DFT results

[r²SCAN+rVV10] vertical GeI₂/BiITe heterostructure of monolayers: interface dipole barrier = -0.053 eV